{"formula": "Co9TaTiW", "sg": "P3m1", "case": "under uniaxial strain of +1.2% in the [0001] direction", "xc": "EAM (force field)", "strain energy Es [meV/atom]": 1.469, "applied uniaxial stress (σ > 0 for tension) [GPa]": 3.166}
{"formula": "Ag11CuSn4", "sg": "Fmm2", "case": "+1.5% (010) biaxial strain", "xc": "PET-OMAD-S (machine-learned potential)", "strain energy Es [meV/atom]": 2.864, "mean in-plane stress σ∥ (positive = tensile) [GPa]": 1.711}
{"formula": "GaInN2", "sg": "R-3m", "case": "-2.4% (0001) biaxial strain", "xc": "PBEsol", "strain energy Es [meV/atom]": 19.31, "mean in-plane stress σ∥ (positive = tensile) [GPa]": -12.04}
{"formula": "orthorhombic LaO3Sc", "sg": "Pnma", "case": "+4.5% strain along [100], no Poisson relaxation", "xc": "PBEsol", "strain energy Es [meV/atom]": 19.94, "applied uniaxial stress (σ > 0 for tension) [GPa]": 10.54}
{"formula": "rock salt CaSe", "sg": "Fm-3m", "case": "strained +2.25% in shear between [001] and [110]", "xc": "PBEsol", "strain energy Es [meV/atom]": 1.083, "shear stress τ [GPa]": 0.610}
{"formula": "CdZnS2", "sg": "P-4m2", "case": "-1% uniaxial strain along [110]", "xc": "PET-OMat-S (machine-learned potential)", "strain energy Es [meV/atom]": 0.261, "applied uniaxial stress (σ > 0 for tension) [GPa]": -0.378}
{"formula": "wurtzite GaN", "sg": "P63mc", "case": "+3.6% (11-20) biaxial strain", "xc": "Tersoff (force field)", "strain energy Es [meV/atom]": 32.48, "mean in-plane stress σ∥ (positive = tensile) [GPa]": 12.28}
{"formula": "beta-N4Sn3", "case": "+1% (11-20) biaxial strain", "xc": "PET-OMat-S+D3(BJ) (machine-learned potential)", "strain energy Es [meV/atom]": 1.637, "mean in-plane stress σ∥ (positive = tensile) [GPa]": 1.544}
{"formula": "Al3As2Sb", "sg": "I-4m2", "case": "+1% (001) biaxial strain", "xc": "r2SCAN", "strain energy Es [meV/atom]": 1.631, "mean in-plane stress σ∥ (positive = tensile) [GPa]": 1.036}
{"formula": "klockmannite CuSe", "sg": "P63/mmc", "case": "+2% biaxial strain in the (0001) plane", "xc": "PET-MAD-S 1.6 (machine-learned potential)", "strain energy Es [meV/atom]": 8.765, "mean in-plane stress σ∥ (positive = tensile) [GPa]": 3.382}
{"formula": "ScRh3Co3P4", "sg": "Pm", "case": "-2.4% uniaxial strain along [010]", "xc": "PET-OMat-S (machine-learned potential)", "strain energy Es [meV/atom]": 4.135, "applied uniaxial stress (σ > 0 for tension) [GPa]": -4.375}
{"formula": "CHf4N3", "sg": "Pm-3m", "case": "+1% (001) biaxial strain, out-of-plane dimension fixed", "xc": "PET-MAD-S 1.6 (machine-learned potential)", "strain energy Es [meV/atom]": 4.502, "mean in-plane stress σ∥ (positive = tensile) [GPa]": 5.832}
{"formula": "zinc-blende InSb", "sg": "F-43m", "case": "+1.5% biaxial strain in the (001) plane", "xc": "PBEsol", "strain energy Es [meV/atom]": 2.183, "mean in-plane stress σ∥ (positive = tensile) [GPa]": 0.832}
{"formula": "Mo2N3Ta", "sg": "P-6m2", "case": "under uniaxial strain of -1% in the [0001] direction", "xc": "PET-OMat-S (machine-learned potential)", "strain energy Es [meV/atom]": 1.804, "applied uniaxial stress (σ > 0 for tension) [GPa]": -5.697}
{"formula": "SeTeW", "case": "free-standing 2D crystal, under an in-plane biaxial strain of +1.5%", "xc": "Stillinger-Weber (force field)", "strain energy Es [meV/atom]": 5.817, "average in-plane stress (tensile positive) [N/m]": 1.788}
{"formula": "GeS", "case": "free-standing 2D crystal, uniaxially strained in-plane by -1.2%, normal to a shortest lattice vector", "xc": "PBEsol", "strain energy Es [meV/atom]": 0.222, "uniaxial stress as force per unit width (positive for tension) [N/m]": -0.172}
{"formula": "Cd4KP3", "sg": "R-3m", "case": "+3% (0001) biaxial strain, out-of-plane dimension fixed", "xc": "PET-OMAD-S (machine-learned potential)", "strain energy Es [meV/atom]": 15.95, "mean in-plane stress σ∥ (positive = tensile) [GPa]": 3.327}
{"formula": "Al4B3P7", "sg": "Cm", "case": "+1% (001) biaxial strain, out-of-plane dimension fixed", "xc": "PBE", "strain energy Es [meV/atom]": 2.466, "mean in-plane stress σ∥ (positive = tensile) [GPa]": 2.405}
{"formula": "CoFe6Pt", "sg": "P4/mmm", "case": "-0.5% (001) biaxial strain", "xc": "PET-OMat-S (machine-learned potential)", "strain energy Es [meV/atom]": 0.308, "mean in-plane stress σ∥ (positive = tensile) [GPa]": -0.790}
{"formula": "rutile (O2Ti)", "case": "+1.2% (001) biaxial strain", "xc": "PET-OMat-S (machine-learned potential)", "strain energy Es [meV/atom]": 3.166, "mean in-plane stress σ∥ (positive = tensile) [GPa]": 3.895}
{"formula": "demicheleite-(Cl) (BiClS)", "case": "under uniaxial strain of +1% in the [010] direction", "xc": "PET-MAD-S 1.6+D3(BJ) (machine-learned potential)", "strain energy Es [meV/atom]": 0.416, "applied uniaxial stress (σ > 0 for tension) [GPa]": 0.533}
{"formula": "Co4GeSi3", "sg": "R3", "case": "-0.5% (0001) biaxial strain", "xc": "PBE", "strain energy Es [meV/atom]": 0.734, "mean in-plane stress σ∥ (positive = tensile) [GPa]": -1.904}
{"formula": "AlGa2N3", "sg": "P3m1", "case": "-0.75% (0001) biaxial strain", "xc": "SevenNet-l3i5+D3(BJ) (machine-learned potential)", "strain energy Es [meV/atom]": 1.644, "mean in-plane stress σ∥ (positive = tensile) [GPa]": -3.226}
{"formula": "Mg2SSe", "sg": "P4/mmm", "case": "under uniaxial strain of +0.75% in the [110] direction", "xc": "MACE-MPA-0 (machine-learned potential)", "strain energy Es [meV/atom]": 0.349, "applied uniaxial stress (σ > 0 for tension) [GPa]": 0.761}
{"formula": "w-AlN", "case": "under uniaxial strain of -1.5% in the [11-20] direction", "xc": "MEAM (force field)", "strain energy Es [meV/atom]": 1.472, "applied uniaxial stress (σ > 0 for tension) [GPa]": -3.117}
{"formula": "Ge2Si3", "sg": "R3m", "case": "strained +3.6% in shear between [11-20] and [0001]", "xc": "PET-MAD-S 1.6 (machine-learned potential)", "strain energy Es [meV/atom]": 3.606, "shear stress τ [GPa]": 1.546}
{"formula": "CoLi2Mn2O8", "sg": "C2/m", "case": "+2% (001) biaxial strain, out-of-plane dimension fixed", "xc": "MACE-MPA-0 (machine-learned potential)", "strain energy Es [meV/atom]": 7.234, "mean in-plane stress σ∥ (positive = tensile) [GPa]": 5.275}
{"formula": "Cd6Se5Te", "sg": "Cm", "case": "+0.75% (010) biaxial strain", "xc": "MACE-MPA-0 (machine-learned potential)", "strain energy Es [meV/atom]": 0.640, "mean in-plane stress σ∥ (positive = tensile) [GPa]": 0.438}
{"formula": "Hf5S6Se4", "sg": "P3m1", "case": "-2% (0001) biaxial strain", "xc": "SevenNet-0+D3(BJ) (machine-learned potential)", "strain energy Es [meV/atom]": 8.159, "mean in-plane stress σ∥ (positive = tensile) [GPa]": -2.996}
{"formula": "Ge3Si", "sg": "P-6m2", "case": "+2% uniaxial strain along [0001]", "xc": "Tersoff (force field)", "strain energy Es [meV/atom]": 4.246, "applied uniaxial stress (σ > 0 for tension) [GPa]": 3.080}
{"formula": "Li3NaNb2O12Ta2", "sg": "Cm", "case": "+3% (001) biaxial strain", "xc": "CHGNet 0.3.0+D3(BJ) (machine-learned potential)", "strain energy Es [meV/atom]": 9.015, "mean in-plane stress σ∥ (positive = tensile) [GPa]": 3.008}
{"formula": "MoSe4Te4W3", "sg": "Pm", "case": "strained +3.6% in shear between [001] and [010]", "xc": "rVV10", "strain energy Es [meV/atom]": 1.438, "shear stress τ [GPa]": 0.500}